DFT results

* yttrium metaborate (space group P63/m, No. 176): DFT (r2SCAN) density ρ 2.35 g/cm3, cohesive energy (E_coh) 6.85 eV/atom
* Mg2AgIn (space group Fm-3m): r²SCAN, for the best-conducting or the mean polarisation energy ħω_pl of the lowest plasma resonance (highest-conductivity or mean polarisation) 11.15 eV
* MgNiCu4 (space group Cmmm, No. 65): DFT (r2SCAN) density ρ 7.73 g/cm3, cohesive energy (E_coh) 3.68 eV/atom, total DOS at the Fermi energy 0.323 per eV per atom
* bismuth oxyfluoride (space group Pbcm, No. 57): r²SCAN+D4 computed lowest direct bandgap 3.73 eV; vs expt.: BiOF (P4/nmm): band gap = 3.6 eV (direct)
* lithium metathiogermanate (space group Cmc21, No. 36): DFT (r2SCAN) computed lowest direct bandgap 3.01 eV
* Zr6OsBi2 (space group P-62m, No. 189): DFT (r2SCAN) enthalpy of formation -0.4 eV/atom
* Be10P2Se7 (space group P3m1, No. 156): an independent-particle absorption spectrum (r²SCAN+rVV10, shifted to HSE06's gap) IPA optical dielectric constant 6.35, IPA birefringence Δn(0) in the static limit 0.004, index of refraction n(λ → ∞) at the independent-particle level 2.52, spread in the absorption edge across light polarizations 0.08 eV, computed offset of the absorption edge above E_g 1.21 eV
* Cs2CaPbH6 (space group P4/mmm, No. 123): DFT (r2SCAN) volume 20 Å³/atom
* Lu7Y2Pd6Cu (space group P4mm, No. 99): DFT (r2SCAN) (remark: the magnetic order is undecided) largest site-resolved magnetic moment 0.32 μ_B, J_s 0.03 T, magnitude of the spin polarization at the Fermi level 8 %, energy change from FM to the most stable non-FM ordering -4 meV per magnetic atom
* BaIn2O4 (space group Fd-3m, No. 227): PBEsol, harmonic softest optical mode frequency at q = 0 in GGA-PBEsol (negative if unstable) 95 cm⁻¹, PBEsol maximum zone-center phonon frequency without the nonanalytic term 579 cm⁻¹, lowest phonon frequency at cell-doubling q-points (PBEsol, negative if imaginary) 41 cm⁻¹, GGA-PBEsol frequency of the leading phonon instability (negative, 0 if absent) 0 cm⁻¹, highest phonon frequency calculated with PBEsol 579 cm⁻¹, average phonon frequency (PBEsol) 271 cm⁻¹
* rubidium hexafluoroplumbate (space group P31c, No. 159): DFT (r2SCAN) volume 18 Å³/atom
* BaBeS2 (space group I-42d, No. 122): DFT (r2SCAN) volume 22 Å³/atom
* NaAsTe2 (space group R-3m, No. 166), temperature: 600, carriers: holes, doping: 19: DFT (r2SCAN) deformation potential E_def of the valence band 2.3 eV, ε_∞ (AMSET input) 16.9
* magnesium orthotellurate (space group R-3, No. 148): DFT (r2SCAN) density ρ 4.47 g/cm3, E_hull (compound itself excluded from the hull) -49 meV per atom, cohesive energy (E_coh) 4.78 eV/atom; vs expt.: density = 4.45 g/cm³ (single crystal, X-ray density, X-ray diffraction)
* LaIr2Si2N (space group I4/mmm, No. 139): DFT (PBEsol) intrinsic resistivity at 300 K 32 micro-ohm cm
* α-zinc metaphosphate: DFT (r2SCAN) total magnetic moment per atom 0.0 Bohr magnetons per atom